bare TiN(100) slab, reaction Si2Cl6 → SiCl3* + SiCl3*, simulation cell cross-section 1.16 nm² / rev-vdW-DF2//r2SCAN+rVV10 (remark: r2SCAN+rVV10 missed its lab check on barriers; the adsorbed molecule has a nearly broken bond) / activation barrier from the adsorbed state: 0.54 eV